At the r2SCAN+rVV10 level, NiZr2Se6 (C2/m) shows a Ni–Se nearest-neighbor distance of 2.29 Å and a Zr–Se nearest-neighbor distance of 2.70 Å.

According to r2SCAN meta-GGA, the (110) monoclinic As3 Cu1 Ge2 surface (Cc) (terminated by As over Ge and As) has a WF of 4.88 eV.